| Compound | Space group | Functional | Result |
|---|---|---|---|
| Li8Pb3 | R-3m | r²SCAN | incompressibility 27 GPa |
| Cu2CsF7 | P4/mmm | r²SCAN | ρ 4.47 g cm⁻³; energy relative to competing phases 18 meV per atom; cohesive energy 3.43 eV/atom |
| ScNiO3 | R3 | r2SCAN+U | heat of formation -2.39 eV/atom |
| UScO4 | I4/mcm | HSE06 | theoretical E_g 3.05 eV |